Simulation summary

Br6Ge2Sr [C2/m]; rVV10; calculated E_gap: 2.4 eV
Ba4MgSe5 [R-3m]; HSE12; calculated E_gap: 2.9 eV